First-principles data

According to r2SCAN-D4//ωB97X-D3(BJ), the gas-phase dissociative ionization e⁻ + tmeda → CH3NCH2CH2N(CH3)2⁺ (rearranged) + CH3 + 2 e⁻ (parent molecule: tetramethylethylenediamine) has a thermochemical threshold at 0 K of 7.87 eV. At the transition-state theory on optB88-vdW//r2SCAN+rVV10 level, the reaction O-H* + HfCl4 → O-HfCl3* + HCl at a full inhibitor layer of benzotriazole (bound by benzotriazole + OH* → C6H4N3* + H2O; 2.1 per nm²), less one molecule per cell, on OH-terminated amorphous SiO2 (4.1 OH nm⁻²) (at a gas pressure of 10 Pa, in a 1.45 nm² simulation cell) (remark: not checked against measurements; one patch of a glass that a learned potential made; the reference layer relaxed to a lower form; the slab has a lower form; with estimated vibrations) shows a log10 of the net rate per site in s⁻¹ at 150 °C, for this reaction in the absence of competing ones of -1.0, a log10 of the net rate per site in s⁻¹ at 250 °C, for this reaction in the absence of competing ones of 1.5 and a log10 of the net rate per site in s⁻¹ at 350 °C, for this reaction in the absence of competing ones of 1.6. According to DFT (LDA), an α-In2Se3-type monolayer of Ga2S3 (in a form that is polar, but stacked as AbBaC, on its own relaxed lattice) (remark: not checked against measurements) has a total energy minus that of the polar structure of 8.36 meV per 5-atom cell. According to rev-vdW-DF2, C6H6 overlayer on Ru(0001) (lateral cell area: 1.59 nm²) has a work function Φ at 2.5 nm⁻² of 3.68 eV and a layer-averaged Bader charge of the adsorbates at a surface density of 2.5 nm⁻² of -0.54 e. At the r2SCAN with HSE06 band edges level, a Si dopant on a Ba site in tetragonal BaTiO3 in P4mm (remark: the perfect host is probably unstable at 0 K; such peaks were too low in GaN) shows an emission peak energy for radiative hole capture in charge state +1 of 1.45 eV. According to r2SCAN with semicore states, an In atom (bonded to 6 O at 2.12 to 2.48 Å) in a-InGaZnO (In:Ga:Zn = 2:2:1) (no defects, quench #5) (remark: such values missed their lab check, which had only other elements; a learned potential made the glass) has a ¹¹⁵In C_Q of -195 MHz. At the ωB97X-D3(BJ) level, the gas-phase reaction RuO4 + SiH(OSiH3)3 → RuH(O)3(OSi(OSiH3)3) (second reactant: a molecular model of a hydride; surface modeled: silica) (remark: a species has a lower, rearranged form) shows a Si–H distance in the product (broken bond) of 2.64 Å, a Mayer's bond order for the ruptured silicon-hydrogen bond in the reaction product of 0.00, a product Ru-H bond length (bond formed by the reaction) of 1.58 Å, a Mayer's bond order for the new ruthenium-hydrogen bond in the reaction product of 0.83, a product Si-O bond length (bond formed by the reaction) of 1.63 Å and a Mayer's bond order for the new silicon-oxygen bond in the reaction product of 1.15. According to r2SCAN-D4//PBE0-D3(BJ), the gas-phase reaction Ga(OAc) → Ga + OAc (remark: not checked against measurements) has a ΔH_diss(298 K) of the bond of 428.3 kJ mol⁻¹. According to RPBE//rev-vdW-DF2, Ta(CH3)3Cl2 on N-terminated ε-TaN(10-11) (remark: the same calculation in rev-vdW-DF2 missed its lab check on binding energies; some starts fell apart, so it may be short-lived) has a Gibbs adsorption energy within the harmonic approximation at 200 °C and 10 Pa of 0.08 eV, a Gibbs adsorption energy within the harmonic approximation at 300 °C and 10 Pa of 0.41 eV and a Gibbs adsorption energy within the harmonic approximation at 400 °C and 10 Pa of 0.74 eV. According to r2SCAN-D4//ωB97X-D3(BJ), gas-phase GaCl3(AsH3) fragmentation yielding GaCl3 and AsH3 (remark: not checked against measurements) has a bond dissociation energy (BDE) at 0 K of 0.56 eV. At the harmonic transition-state theory on RPBE//rev-vdW-DF2 level, the reaction SiI* + H* → HI* + Si* on Ru/Si-terminated CsCl-type RuSi(110) shows a 200 °C forward rate constant per site at unit coverages, log10(k/s⁻¹) of -4.3, a 300 °C forward rate constant per site at unit coverages, log10(k/s⁻¹) of -1.3, a 400 °C forward rate constant per site at unit coverages, log10(k/s⁻¹) of 0.9 and a 300 °C reverse rate constant per site at unit coverages, log10(k/s⁻¹) of 10.6. According to B3LYP-D4/C-PCM with no outer waters, [Ru(H2P2O7)(H2O)5]⁺ in aqueous solution (octahedral, doublet, ligand bound by 1 phosphoryl O, protonated at phosphoryl O ×2; ligand, in any protonation state: pyrophosphate) has a highest harmonic vibrational frequency of 3782 1/cm. According to r2SCAN+rVV10, the reaction OH* + BuCCH → C6H9* + H2O (BuCCH = 1-hexyne) on OH-terminated amorphous Al2O3 (7.2 OH nm⁻²) (slab cell with a surface area of 1.11 nm²) (remark: this method missed its lab check on barriers; one patch of a glass that a learned potential made; the slab has a lower form) has a transition-state energy referenced to the reactants at infinite separation of 0.30 eV. At the ωB97X-D3(BJ) level, gaseous HfMeF2⁺ (singlet, cation of: difluoro(methyl)hafnium) shows a stockholder (Hirshfeld) charge on Hf of 1.38 e, a Hirshfeld charge on the CH₃ ligand of 0.00 e and a Hirshfeld charge per F atom of -0.19 e. According to r2SCAN with semicore states, an O atom (bonded to 1 In, 1 Ga and 2 Zn at 1.90 to 2.38 Å) in a-InGaZnO (In:Ga:Zn = 2:1:3) (no defects, quench #2) (remark: such values missed their lab check; a learned potential made the glass) has a NQCC C_Q for ¹⁷O of -2.93 MHz. At the HISS level, oxygen vacancy (V_O) close to the interface between amorphous HfO2 and amorphous Al2O3 (1.7 Å deep in the a-HfO2 layer measured from interface 2, bonded to 1 Al and 2 Hf) (remark: one site in one model; a metastable level in HSE06; the glass itself may hold the carrier; includes a wider rearrangement of the stack; the carrier is trapped on other atoms nearby; not converged with the cell's size; the same calculation in HSE06 missed its lab check) shows a (+1/-1) charge transition level above the a-HfO2 VBM of 5.54 eV.